Computed values

[PBEsol] BaHfP2 (space group C2/m): density of electronic states g(E) within roughly 0.4 eV on either side of the Fermi level = 0.222 states/eV per atom, VRH shear modulus G = 45.70 GPa, Young's modulus (Voigt–Reuss–Hill average) = 114.7 GPa, Poisson's ratio (Hill) = 0.255, longitudinal sound velocity v_l (polycrystalline) = 4.564 km s⁻¹, aggregate shear-wave velocity V_S = 2.618 km s⁻¹
[BEEF-vdW] NiAu2, (001) slab, ~13 Å thick, outermost Au replaced by Ag: net magnetization = 0.08 μB/atom
[SG4] Ti6N (space group P-31m): density of electronic states g(E) within roughly 0.4 eV on either side of the Fermi level = 0.980 states/eV per atom
[HSE03] RbLi2AcBi2 (space group P-3m1), (11-20) surface, 7.3 Å film: calculated energy band gap = 0.84 eV
[PBEsol] Sc3Pt4In (space group R-3m) (remark: without LO-TO splitting): highest Γ-point phonon frequency = 266 cm-1
[HSE06] Ti2Ni2Al(100) (space group P4/mbm), 6.7 Å slab (remark: doubtful: it includes the strain energy of another functional's geometry): surface energy = 2.48 J/m2
[PET-MAD-S 1.6 (machine-learned potential)] V3SiC (space group Cmcm), (110) surface, 8.6 Å film: surface energy = 3.06 J/m2
[r²SCAN+rVV10] BPSe4(100) (space group I-4), 5.6 Å slab: conduction band minimum below the vacuum level = 4.28 eV